Computed values

hexagonal LaRuP (No. 194) by HSE06 hybrid DFT (remark: doubtful: the average over energy may be far from the value at the Fermi level itself, and can even change the other way) => density of states within about 0.2 eV of the Fermi level 0.704 states/eV per atom
monoclinic AlGa3N3P (No. 8) by optB88-vdW => density of states within about 0.2 eV of the Fermi level 0.031 states/eV per atom
tetragonal MnGaGe (No. 129), -2.4% strain along [100], no Poisson relaxation by AM05 => density of states within about 0.2 eV of the Fermi level 0.656 states/eV per atom, spin polarisation near the Fermi level -57.79 %, largest spin moment on one atom 1.710 μB, uniaxial stress, positive in tension -4.862 GPa; vs measured: unstrained MnGaGe (Cu2Sb type, P4/nmm): ordered moment = 1.66 μB (for Mn, M(I) site)
hexagonal RuPd5 (No. 189), +3% strain along [11-20], no Poisson relaxation by DFT (PBEsol) => density of states within about 0.2 eV of the Fermi level 1.955 states/eV per atom, energy relative to the unstrained cell 12.29 meV/atom, uniaxial stress, positive in tension 8.588 GPa
tetragonal Zr2Ti2PbSb (No. 107) by HSE06 hybrid DFT => density of states within about 0.2 eV of the Fermi level 0.607 states/eV per atom
tetragonal LaZnSi (No. 119) by DFT (PBEsol) => density of states within about 0.2 eV of the Fermi level 0.584 states/eV per atom, shear modulus (Hill average) 59.03 GPa, Young's modulus (Hill average) 143.1 GPa, elastic constant C11 144.1 GPa, elastic constant C12 53.29 GPa, elastic constant C13 42.50 GPa
WNbSi (Pmmn) by SCAN => density of states within about 0.2 eV of the Fermi level 0.468 states/eV per atom
tetragonal TaAgAl2 (No. 123) by HISS+SOC => density of states within about 0.2 eV of the Fermi level 0.171 states/eV per atom, mean Fermi velocity 6.728 10⁵ m/s
tetragonal Ba2V2Se2OF2 (No. 139), uniaxially strained by +0.75% along [100] by DFT (PBEsol) (remark: not the ground state) => density of states within about 0.2 eV of the Fermi level 0.455 states/eV per atom, spin polarisation near the Fermi level 16.63 %, largest spin moment on one atom 0.985 μB, energy relative to the unstrained cell 0.334 meV/atom, uniaxial stress, positive in tension 0.864 GPa
hexagonal TiN (No. 189), at the lattice parameters of TiO by SCAN => density of states within about 0.2 eV of the Fermi level 0.680 states/eV per atom
tetragonal Pt2CuIn (No. 123) by r2SCAN meta-GGA => density of states within about 0.2 eV of the Fermi level 0.249 states/eV per atom, mean Fermi velocity 6.502 10⁵ m/s
Ti4Cr (I4/m) by r2SCAN meta-GGA => density of states within about 0.2 eV of the Fermi level 1.291 states/eV per atom